{"compound": "L12 ScAl3", "method": "linear response in r2SCAN", "dimensionless e-ph coupling constant": 0.20}
{"compound": "Pt4Al5Si3 (platinum aluminum silicide)", "space_group": "I-42m", "method": "r²SCAN", "net spin moment [μ_B/atom]": 0.00}
{"compound": "KLiBr2", "space_group": "Cmcm", "method": "r2SCAN+rVV10", "average volume per atom [Å³/atom]": 28.6}
{"compound": "Na2Sr2Ti4VSi2O16(PO4)", "space_group": "Pc", "method": "r2SCAN, of the electrons alone, at long wavelengths", "real part of the refractive index": 1.871, "birefringence": 0.083}
{"compound": "Tl2ZrCl6", "space_group": "P21/c", "method": "r2SCAN+rVV10", "lowest Γ-point optical vibrational wavenumber [cm⁻¹]": 18, "top of the phonon spectrum at Γ with the LO–TO correction applied [cm⁻¹]": 345, "1/ε∞ − 1/ε_0": 0.198}
{"compound": "Tl5Se2Cl", "space_group": "P4/ncc", "method": "r2SCAN+rVV10", "average volume per atom [Å³/atom]": 29.3}
{"compound": "Tl3Te4Br", "space_group": "P4/mmm", "method": "r2SCAN+rVV10", "crystal density [g/cm^3]": 7.19, "energy relative to competing phases [meV per atom]": 43, "cohesive energy (E_coh) [eV per atom]": 2.66, "total DOS at the Fermi energy [per eV per atom]": 0.23}
{"compound": "2H-TaSe2", "space_group": "P63/mmc", "measured": "density 8.66 g/cm³ (2H)", "method": "optB86b-vdW", "crystal density [g/cm^3]": 8.60, "energy relative to competing phases [meV per atom]": -57, "total DOS at the Fermi energy [per eV per atom]": 0.86}